SrWO2N [No. 74] was studied in PBE, where its density ρ equals 8.23 g/cm^3, its crystal binding energy relative to isolated atoms equals 6.27 eV atom⁻¹ and its D(EF) equals 0.22 per eV per atom.